Calculated properties

With GFN1-xTB (tight binding), we obtain for WMoS3Se (P3m1) (+3% uniaxial strain along [1-100]) an electron effective mass of 0.95 m_e. With DFT-PBEsol, we obtain for Li4NH (I41/a) (+1% biaxial strain in the (100) plane) an electron effective mass of 0.47 m_e. With DFT-PBE, we obtain for MgZnH2F2 (Cmmm) an electron effective mass of 0.44 m_e. Calculations on Cd3HgS3Se (Pm) with DFT-PBEsol yield an electron effective mass of 0.06 m_e. Calculations on YLaAl2O6 (P-3m1) (with the lattice vectors of YLuAl2O6) with DFT-PBE yield an electron effective mass of 0.42 m_e. With revTPSS, we obtain for Mg3Al2N4 (C2/c) an electron effective mass of 0.26 m_e. Calculations on InAlO3 (R3c) with DFT-PBEsol yield an electron effective mass of 0.27 m_e. With PBEsol+D3, we obtain for HgClI (P-4m2) an electron effective mass of 0.21 m_e. With DFT-PBE, we obtain for PbSnTi2O6 (P4/mmm) (remark: doubtful) an electron effective mass of 0.69 m_e. Calculations on Si5GeN8 (Pm) with GFN1-xTB (tight binding) yield an electron effective mass of 0.89 m_e. With DFT-PBE, we obtain for Sr2HfZrO6 (Pmna) an electron effective mass of 0.64 m_e. With DFT (r2SCAN), we obtain for Cu3AgCl4 (P-43m) an electron effective mass of 0.27 m_e. With DFT-PBE, we obtain for HfSnO4 (P21212) an electron effective mass of 0.38 m_e. Calculations on Zr4S7Se (R3m) with DFT-PBEsol (remark: doubtful: the gap is so narrow that the bands may be inverted) yield an electron effective mass of 0.25 m_e. Experimentally, SiO2 (amorphous) has an electron mass of 0.5 m_e (film, tunnelling effective mass, thermally grown thin oxide, Fowler-Nordheim tunnelling). Calculations on SiO2 (C2/c) (+1.6% uniaxial strain along [001], other dimensions held) with DFT-PBEsol yield an electron effective mass of 0.55 m_e. Calculations on GaAlN2 (P3m1) (-1.5% biaxial strain in the (0001) plane) with DFT-PBE yield an electron effective mass of 0.26 m_e.